1. Cs₅HI₄ (#79): r2SCAN+rVV10 electron density of states mass 1.6 m_e, effective density of conduction states at 300 K 5e+19 per cm³, distance to the next conduction band 0.16 eV, hole mass 7.6 m_e, hole density of states mass 9.8 m_e, effective density of valence states at 300 K 7.7e+20 per cm³